Computed values

With r2SCAN+rVV10, we obtain for a-Si0.58Ca0.42OxNy (N/(N+O) = 0.18) (remark: a learned potential made the glass; this method failed its lab check; its conductivities tend to be low) a κAF at 600 K of 1.02 W/(m K).
Calculations on amorphous Ge22Sb5Te49Se24 with r2SCAN+rVV10 (remark: a learned potential made the glass; this method failed its lab check; its conductivities tend to be low) yield a κAF at 600 K of 0.124 W/(m K).
With r2SCAN+rVV10, we obtain for amorphous Sb8Se92 (remark: a learned potential made the glass; this method failed its lab check; its conductivities tend to be low) a κAF at 100 K of 0.121 W/(m K), a κAF at 150 K of 0.126 W/(m K), a κAF at 200 K of 0.129 W/(m K), a κAF at 250 K of 0.130 W/(m K), a κAF at 400 K of 0.131 W/(m K) and a κAF at 500 K of 0.131 W/(m K).
With r2SCAN+rVV10, we obtain for a-Ta0.88Si0.12O2.44 (remark: a learned potential made the glass; this method failed its lab check; its conductivities tend to be low) a κAF at 600 K of 0.758 W/(m K).
Calculations on a-Si0.61B0.33H0.06 (2.066 g/cm3) with r2SCAN+rVV10 (remark: a learned potential made the glass; this method failed its lab check; its conductivities tend to be low) yield a κAF at 600 K of 0.675 W/(m K).
With r2SCAN+rVV10, we obtain for amorphous Si oxynitride with 85% N (remark: a learned potential made the glass; this method failed its lab check; its conductivities tend to be low) a κAF at 100 K of 0.490 W/(m K), a κAF at 150 K of 0.809 W/(m K), a κAF at 200 K of 1.06 W/(m K), a κAF at 250 K of 1.25 W/(m K), a κAF at 400 K of 1.59 W/(m K) and a κAF at 500 K of 1.71 W/(m K).
With r2SCAN+rVV10, we obtain for a-Si0.68H0.2N0.12 (2.154 g/cm3) (remark: a learned potential made the glass; this method failed its lab check; its conductivities tend to be low) a κAF at 100 K of 0.356 W/(m K), a κAF at 150 K of 0.471 W/(m K), a κAF at 200 K of 0.540 W/(m K), a κAF at 250 K of 0.582 W/(m K), a κAF at 400 K of 0.640 W/(m K) and a κAF at 500 K of 0.656 W/(m K).
Calculations on a-As16Se71Sn13 with r2SCAN+rVV10 (remark: a learned potential made the glass; this method failed its lab check; its conductivities tend to be low) yield a κAF at 100 K of 0.132 W/(m K), a κAF at 150 K of 0.140 W/(m K), a κAF at 200 K of 0.143 W/(m K), a κAF at 250 K of 0.145 W/(m K), a κAF at 400 K of 0.147 W/(m K) and a κAF at 500 K of 0.147 W/(m K).